Calculated properties

| compound | case | method | mean Sn–P bond distance [Å] | mean Sn–C bond distance [Å] | shortest intermolecular P···P distance [Å] | shortest intermolecular H···H distance [Å] | minimum intermolecular P–H distance [Å] | minimum intermolecular Sn–P distance [Å] |
|---|---|---|---|---|---|---|---|---|
| solid Sn(C10H18P2) (C10H18P2 has SMILES CC(C)(C)C1=PC(C(C)(C)C)=P1) | molecular solid, C2/c, 2 f.u. per primitive cell | rev-vdW-DF2 | 2.649 | 2.456 | 3.63 | 2.27 | 3.00 | 3.95 |